DFT results

Formula & System & Functional & Remark & Isotropic hyperfine interaction with the indium-115 nucleus [MHz] & ¹¹⁵In hyperfine coupling tensor principal component (smallest in magnitude) [MHz] & Intermediate-magnitude principal value of the ¹¹⁵In hyperfine tensor [MHz] & ¹¹⁵In hyperfine coupling tensor principal component (largest in magnitude) [MHz] \\
\hline
a-InGaZnO4 model prepared by cooling at 270 K/ps & In atom (neighbours O at 2.07, 2.13, 2.19, 2.20, 2.20 and 2.45 Å; nearest metal Zn at 2.93 Å; 4.3 Å from the defect) at interstitial H (charge 0; as H on metal; nearest metals Zn at 1.8 Å, Zn at 2.0 Å, In at 2.3 Å, Ga at 2.7 Å and Ga at 3.1 Å) & HSE06 on r2SCAN geometries & a learned potential made the glass; this method's Ga and In couplings were 30 to 70% too small in two measured radicals; the isotropic part lacks core polarization; this form is never the stable one in HSE06 & -57.1 & -51.4 & -59.7 & -60.3 \\
amorphous oxide of In and Ga in the atomic ratio 1:2 & In atom (neighbours O at 2.11, 2.16, 2.18, 2.20, 2.24 and 2.28 Å; nearest metal Ga at 2.95 Å; 4.35 Å from the defect) at an O vacancy (charge +1; the missing O was bonded to 3 Ga; nearest metals Ga at 1.8 Å, Ga at 2.3 Å, Ga at 2.7 Å, Ga at 2.9 Å and Ga at 3.0 Å) & LAK on r2SCAN geometries & not checked against measurements; a learned potential made the glass; it may ionize in a larger cell; the isotropic part lacks core polarization; this form is never the stable one in HSE06 & 71.8 & 71.4 & 71.4 & 72.5 \\
amorphous In-Ga oxide (In:Ga = 1:1) & In atom (neighbours O at 2.04, 2.07 and 2.20 Å; nearest metal Ga at 3.03 Å; 1.58 Å from the defect) with the most spin in its sphere at an O vacancy holding one H (charge 0; as H on metal; the missing O was bonded to 1 In and 2 Ga; nearest metals In at 1.6 Å, Ga at 2.0 Å, Ga at 2.7 Å, Ga at 3.5 Å and In at 3.7 Å) & LAK on r2SCAN geometries & not checked against measurements; a learned potential made the glass; the isotropic part lacks core polarization; this form is never the stable one in HSE06 & 5083 & 4965 & 4968 & 5316 \\
In-Ga-Zn oxide (amorphous, 2:1:1 metal atomic ratio) & In atom (neighbours O at 2.12, 2.22, 2.23, 2.26, 2.31 and 2.31 Å; nearest metal Zn at 3.17 Å; 4.57 Å from the defect) at an O vacancy (charge +1; the missing O was bonded to 3 In and 1 Ga; nearest metals In at 1.9 Å, In at 2.0 Å, Ga at 2.4 Å, In at 2.8 Å and Zn at 3.3 Å) & HSE06 on r2SCAN geometries & not checked against measurements; a learned potential made the glass; it may ionize in a larger cell; this method's Ga and In couplings were 30 to 70% too small in two measured radicals; the isotropic part lacks core polarization; this form is never the stable one in HSE06 & 152 & 149 & 150 & 158 \\
In-Ga-Zn oxide (amorphous, 1:1:2 metal atomic ratio) & In atom (neighbours O at 2.13, 2.13, 2.16, 2.17 and 2.21 Å; nearest metal Zn at 2.95 Å; 6.56 Å from the defect) at an O vacancy holding one H (charge 0; as H on metal; the missing O was bonded to 1 In and 2 Zn; nearest metals Zn at 1.8 Å, Zn at 2.2 Å, Zn at 2.8 Å, In at 3.0 Å and Zn at 3.3 Å) & r2SCAN & not checked against measurements; a learned potential made the glass; it may ionize in a larger cell; this method's Ga and In couplings were 30 to 70% too small in two measured radicals; the isotropic part lacks core polarization; this form is never the stable one in HSE06 & 153 & 152 & 153 & 155 \\
amorphous oxide of In and Zn in the atomic ratio 1:2 & In atom (neighbours O at 2.06, 2.23, 2.23, 2.25, 2.26 and 2.38 Å; nearest metal Zn at 3.00 Å; 2.68 Å from the defect) at interstitial H (charge 0; as H on metal; nearest metals Zn at 1.7 Å, Zn at 1.8 Å, In at 2.3 Å, In at 2.7 Å and Zn at 3.5 Å) & r2SCAN & a learned potential made the glass; this method's Ga and In couplings were 30 to 70% too small in two measured radicals; the isotropic part lacks core polarization; this form is never the stable one in HSE06 & -40.1 & -39.3 & -40.2 & -40.7 \\
amorphous In-Ga-Zn oxide (In:Ga:Zn = 1:2:1) & In atom (neighbours O at 2.09, 2.09, 2.15, 2.18, 2.24 and 2.34 Å; nearest metal Ga at 2.96 Å; 5.2 Å from the defect) at an O vacancy (charge +1; the missing O was bonded to 1 In and 2 Ga; nearest metals Ga at 1.7 Å, In at 2.7 Å, Ga at 2.9 Å, Ga at 3.0 Å and Zn at 3.1 Å) & LAK on r2SCAN geometries & not checked against measurements; a learned potential made the glass; the isotropic part lacks core polarization; this form is never the stable one in HSE06 & 33.5 & 32.1 & 32.3 & 36.2 \\
In-Ga-Zn oxide (amorphous, 4:1:1 metal atomic ratio) & In atom (neighbours O at 2.05, 2.14, 2.15, 2.17 and 2.19 Å; nearest metal In at 3.25 Å; 5.21 Å from the defect) at an O vacancy holding one H (charge 0; as H on metal; the missing O was bonded to 3 In and 1 Ga; nearest metals In at 2.1 Å, In at 2.4 Å, Ga at 2.6 Å, In at 3.0 Å and In at 3.0 Å) & HSE06 on r2SCAN geometries & not checked against measurements; a learned potential made the glass; this method's Ga and In couplings were 30 to 70% too small in two measured radicals; the isotropic part lacks core polarization; this form is never the stable one in HSE06 & 59.0 & 56.2 & 56.2 & 64.7 \\
amorphous In-Zn oxide (In:Zn = 1:1) & In atom (neighbours O at 2.12, 2.15, 2.19, 2.26 and 2.32 Å; nearest metal Zn at 3.04 Å; 2.18 Å from the defect) with the most spin in its sphere at an O vacancy (charge +1; the missing O was bonded to 2 In and 3 Zn; nearest metals Zn at 1.9 Å, In at 2.2 Å, Zn at 2.4 Å, Zn at 2.6 Å and In at 2.6 Å) & LAK on r2SCAN geometries & not checked against measurements; a learned potential made the glass; it may ionize in a larger cell; the isotropic part lacks core polarization; this form is never the stable one in HSE06 & 1727 & 1663 & 1666 & 1853 \\
amorphous In-Ga-Zn oxide (In:Ga:Zn = 5:1:6) & In atom (neighbours O at 2.14, 2.14, 2.16, 2.25 and 2.31 Å; nearest metal In at 3.29 Å; 4.64 Å from the defect) at an O vacancy (charge +1; the missing O was bonded to 1 In, 1 Ga and 2 Zn; nearest metals Ga at 1.6 Å, In at 2.1 Å, Zn at 2.2 Å, Zn at 2.9 Å and Zn at 2.9 Å) & HSE06 on r2SCAN geometries & not checked against measurements; a learned potential made the glass; it may ionize in a larger cell; this method's Ga and In couplings were 30 to 70% too small in two measured radicals; the isotropic part lacks core polarization; this form is never the stable one in HSE06 & 40.1 & 39.0 & 39.2 & 42.2 \\
In-Ga-Zn oxide (amorphous, 3:1:1 metal atomic ratio) & In atom (neighbours O at 2.08, 2.11, 2.13 and 2.16 Å; nearest metal Zn at 3.13 Å; 2.22 Å from the defect) with the most spin in its sphere at an O vacancy (charge +1; the missing O was bonded to 3 In and 1 Ga; nearest metals Ga at 1.7 Å, In at 2.2 Å, In at 2.5 Å, In at 2.9 Å and In at 3.4 Å) & r2SCAN & not checked against measurements; a learned potential made the glass; this method's Ga and In couplings were 30 to 70% too small in two measured radicals; the isotropic part lacks core polarization; this form is never the stable one in HSE06 & 1911 & 1847 & 1851 & 2034 \\
In-Ga-Zn oxide (amorphous, 4:2:3 metal atomic ratio) & In atom (neighbours O at 2.02, 2.14, 2.16, 2.20 and 2.24 Å; nearest metal Zn at 2.99 Å; 2.41 Å from the defect) at an O vacancy (charge +1; the missing O was bonded to 4 In; nearest metals In at 2.2 Å, In at 2.3 Å, In at 2.4 Å, In at 2.5 Å and In at 3.2 Å) & HSE06 on r2SCAN geometries & not checked against measurements; a learned potential made the glass; it may ionize in a larger cell; this method's Ga and In couplings were 30 to 70% too small in two measured radicals; the isotropic part lacks core polarization; this form is never the stable one in HSE06 & 608 & 590 & 590 & 643 \\